Simulation summary

* AgZn2BO4 (Pc, No. 7): r2SCANh, of the electrons alone, at long wavelengths refractive index anisotropy (Δn) 0.030, refractive index (RI) 2.000
* Ba2Hf3O8 (C2/m): PBE0, of the electrons alone, at long wavelengths refractive index anisotropy (Δn) 0.106, refractive index (RI) 1.853
* Ca3CdTe4 (P-43m, No. 215): r2SCAN, of the electrons alone, at long wavelengths refractive index anisotropy (Δn) 0.000, refractive index (RI) 2.144
* Li2Ta4O11 (R-3c, No. 167): r2SCANh, of the electrons alone, at long wavelengths refractive index anisotropy (Δn) 0.049, refractive index (RI) 2.107
* kesterite-type Ag2ZnGeS4: r2SCAN, of the electrons alone, at long wavelengths refractive index anisotropy (Δn) 0.055, refractive index (RI) 2.546
* gamma-CoV2O6: HSE06, on the structure from r2SCAN+U, of the electrons alone, at long wavelengths refractive index anisotropy (Δn) 0.184, refractive index (RI) 2.262
* Sr3Al3TaSi2O14 (P321): r2SCANh, of the electrons alone, at long wavelengths refractive index anisotropy (Δn) 0.025, refractive index (RI) 1.721
* Na2Zn2Si2O7 (Ama2, No. 40): r2SCANh, of the electrons alone, at long wavelengths refractive index anisotropy (Δn) 0.022, refractive index (RI) 1.621
* tetragonal LaVO4: r2SCAN, of the electrons alone, at long wavelengths refractive index anisotropy (Δn) 0.206, refractive index (RI) 1.978
* MgMnCr4O8 (F-43m, No. 216): HSE06, on the structure from r2SCAN+U, of the electrons alone, at long wavelengths refractive index anisotropy (Δn) 0.000, refractive index (RI) 2.056
* ordered Ba0.5Ca0.5TiO3 (I4mm, No. 107): r2SCANh, of the electrons alone, at long wavelengths refractive index anisotropy (Δn) 0.107, refractive index (RI) 2.199
* Ga2TeSe2 (I41md, No. 109): r2SCANh, of the electrons alone, at long wavelengths refractive index anisotropy (Δn) 0.086, refractive index (RI) 2.449
* GaMoO4 (I41md, No. 109): HSE06, on the structure from r2SCAN, of the electrons alone, at long wavelengths refractive index anisotropy (Δn) 0.076, refractive index (RI) 2.287
* HfSiO4 (I41/amd, No. 141): r2SCAN0, of the electrons alone, at long wavelengths refractive index anisotropy (Δn) 0.050, refractive index (RI) 1.849
* Ag2MgGeSe4 (I-4): r2SCANh, of the electrons alone, at long wavelengths refractive index anisotropy (Δn) 0.033, refractive index (RI) 2.525
* Ca3Nb2O8 (R-3m): r2SCANh, of the electrons alone, at long wavelengths refractive index anisotropy (Δn) 0.030, refractive index (RI) 1.841